Within r²SCAN with semicore states, an O atom (bonded to 1 In, 1 Ga and 1 Zn at 1.81 to 2.10 Å) in low-density amorphous structure of InGaZnO4 at 4.75 grams per cubic centimetre (defect-free quenched configuration #3) (remark: such values missed their lab check; a learned potential made the glass) is found to have an oxygen-17 quadrupolar coupling C_Q of 4.39 MHz.

Within LAK on r²SCAN geometries, an O atom (bonded to 3 In; 3.92 Å from the defect) at interstitial H (charge -1; as a hydroxyl; nearest metals Ga at 2.2 Å, Zn at 2.2 Å, Ga at 2.5 Å, Zn at 2.6 Å and In at 3.1 Å) in non-crystalline In–Ga–Zn oxide with [In]:[Ga]:[Zn] = 4:2:3 (remark: such values missed their lab check; a learned potential made the glass; metals trap two of the electrons, and in HSE06 such forms are almost never as stable as charge +1; includes a lasting rearrangement of the glass) is found to have an oxygen-17 quadrupolar coupling C_Q of 4.86 MHz.

Within r2SCAN, an O atom (bonded to 2 In and 1 Zn; to 2 In and 2 Zn without the defect; 2.92 Å from the defect) at an O vacancy holding two H (charge 0; as two H on metals; the missing O was bonded to 3 In and 1 Zn; nearest metals In at 1.9 Å, In at 2.5 Å, In at 2.5 Å, Zn at 2.6 Å and In at 3.6 Å) in non-crystalline In–Ga–Zn oxide with [In]:[Ga]:[Zn] = 5:1:3 (remark: such values missed their lab check; a learned potential made the glass) is found to have an oxygen-17 quadrupolar coupling C_Q of 4.92 MHz and an EFG asymmetry parameter η of 0.26.

An O atom (bonded to 1 In, 1 Ga and 2 Zn; 3.04 Å from the defect) at an O vacancy (charge +2; the missing O was bonded to 2 In and 1 Ga; nearest metals In at 2.3 Å, In at 2.4 Å, Ga at 2.6 Å, Zn at 3.4 Å and Ga at 3.5 Å) in non-crystalline In–Ga–Zn oxide with [In]:[Ga]:[Zn] = 3:1:2 was studied in HSE06 on r²SCAN geometries (remark: such values missed their lab check; a learned potential made the glass), where its oxygen-17 quadrupolar coupling C_Q equals -3.32 MHz.

An O atom (bonded to 2 Ga and 2 Zn; 2.75 Å from the defect) at an O vacancy (charge +2; the missing O was bonded to 1 In and 2 Ga; nearest metals Ga at 2.3 Å, In at 2.3 Å, Ga at 2.8 Å, Ga at 3.2 Å and Ga at 3.2 Å) in amorphous In-Ga-Zn oxide (In:Ga:Zn = 1:3:2) was studied in LAK on r²SCAN geometries (remark: such values missed their lab check; a learned potential made the glass), where its oxygen-17 quadrupolar coupling C_Q equals -2.35 MHz.

An O atom (bonded to 1 In and 3 Zn at 1.95 to 2.25 Å) in amorphous In-Zn oxide (In:Zn = 1:3) (defect-free, quenched sample 3) was studied in HSE06 on r²SCAN geometries (remark: such values missed their lab check; a learned potential made the glass), where its oxygen-17 quadrupolar coupling C_Q equals -1.07 MHz.

An O atom (bonded to 1 In and 2 Ga; 3.24 Å from the defect) at an O vacancy holding one H (charge -1; as H on metal; the missing O was bonded to 4 In; nearest metals In at 2.0 Å, In at 2.1 Å, In at 2.2 Å, In at 2.8 Å and Ga at 3.3 Å) in amorphous indium gallium oxide with an atomic In:Ga ratio of 1:2 was studied in HSE06 on r²SCAN geometries (remark: such values missed their lab check; a learned potential made the glass; metals trap two of the electrons, and in HSE06 such forms are almost never as stable as charge +1), where its oxygen-17 quadrupolar coupling C_Q equals 5.41 MHz.

Within LAK on r²SCAN geometries, an O atom (bonded to 1 In and 3 Zn; 3.62 Å from the defect) at interstitial H (charge -1; as a hydroxyl; nearest metals Zn at 2.4 Å, Zn at 2.4 Å, Zn at 2.6 Å, Zn at 2.7 Å and In at 2.7 Å) in non-crystalline In–Ga–Zn oxide with [In]:[Ga]:[Zn] = 1:3:6 (remark: such values missed their lab check; a learned potential made the glass; it may ionize in a larger cell; metals trap two of the electrons, and in HSE06 such forms are almost never as stable as charge +1) is found to have an oxygen-17 quadrupolar coupling C_Q of 2.48 MHz.

An O atom (bonded to 4 Ga at 1.85 to 2.06 Å) in amorphous Ga2O3 (defect-free quenched configuration #3) was studied in HSE06 on r²SCAN geometries (remark: such values missed their lab check; a learned potential made the glass), where its oxygen-17 quadrupolar coupling C_Q equals 3.23 MHz.

An O atom (bonded to 1 In and 2 Ga; 3.77 Å from the defect) at interstitial H (charge +1; as a hydroxyl; nearest metals Ga at 2.4 Å, In at 2.6 Å, In at 2.6 Å, In at 2.9 Å and In at 3.2 Å) in amorphous indium gallium oxide with an atomic In:Ga ratio of 1:1 was studied in r2SCAN (remark: such values missed their lab check; a learned potential made the glass; the sign means little, as η is near 1), where its oxygen-17 quadrupolar coupling C_Q equals 3.55 MHz and its EFG asymmetry parameter η equals 0.90.

Within r2SCAN, an O atom (bonded to 3 In; 3.60 Å from the defect) at an O vacancy holding two H (charge 0; as two H on metals; the missing O was bonded to 4 In; nearest metals In at 2.1 Å, In at 2.4 Å, In at 2.7 Å, In at 2.8 Å and In at 3.5 Å) in amorphous In2O3 (remark: such values missed their lab check; a learned potential made the glass; includes a lasting rearrangement of the glass) is found to have an oxygen-17 quadrupolar coupling C_Q of 5.82 MHz and an EFG asymmetry parameter η of 0.29.

An O atom (bonded to 3 In and 1 Ga; to 4 In and 1 Ga without the defect; 2.87 Å from the defect) at an O vacancy holding two H (charge +2; as one H on metal and a hydroxyl; the missing O was bonded to 4 In; nearest metals In at 2.1 Å, In at 2.2 Å, In at 2.3 Å, In at 2.6 Å and In at 3.6 Å) in amorphous indium gallium oxide with an atomic In:Ga ratio of 2:1 was studied in LAK on r²SCAN geometries (remark: such values missed their lab check; a learned potential made the glass), where its oxygen-17 quadrupolar coupling C_Q equals 0.81 MHz.